Pt2Ge (P63/mmc) by DFT (LDA) (remark: doubtful: it relaxed to a cell whose proportions differ from the given one's by over 8%) => volume 15 Å3/atom
Ag2FeSi2O6 (Fdd2, #43) by PBE+U => magnetic moment 0.4 μB per atom
GaAlO3 (Cm, #8) by DFT (PBE) => average distance from the Ga site to its first coordination shell 1.952 Å
ordered Si0.5Ge0.5 (Cm, #8) by SCAN => volume 21 Å3/atom